The (10-10) surface of Nb9PdAs7 [P-6] (ending in Nb over Pd and NbAs) was studied in r²SCAN, where its vacuum work function equals 4.0 eV.